Computed values

Crystal & Symmetry & Method & ΔH$_{f}$ [eV per atom] \\
\hline
Li$_{7}$Fe$_{11}$O$_{20}$ & C2/m & r²SCAN+U & -1.84 \\
Ba4Zn2O & P4/mmm & r2SCAN & -0.83 \\
RbNbO$_{3}$ & P2/c & r2SCAN & -2.73 \\
ZrGe$_{7}$O$_{16}$ & C2 & HSE06 & -1.88 \\